DFT results

| formula | space group | case | functional | remark | distance from Na to O (the 6 nearest O) [Å] | stretching force constant between Na and O (the 6 nearest O) [eV/Å²] |
|---|---|---|---|---|---|---|
| Ga1 In1 O4 Zn1 | R3m | point defect Na_In, ordered model, charge -2 | PBEsol | its small supercell probably lowers the symmetry | 2.34 | 1.1 |